Formula  Space group  Case  Method  Result
Ag2ZnSiTe4  I-4, No. 82  -  r2SCAN+rVV10  percentage change in lattice constant a for a volume change of 1% 0.30; percentage change in lattice constant c for a volume change of 1% 0.39
Ag2NiPdO4  P2/m, No. 10  evaluated at temperature T = 600 K  r2SCAN+U  κ_L along a in a single 100 nm grain 5.4 W m-1 K-1; lattice thermal conductivity κ_L of an individual 100 nm crystallite along the b axis 8.3 W m-1 K-1; phonon thermal conductivity in the c direction inside one 100 nm grain 6.6 W m-1 K-1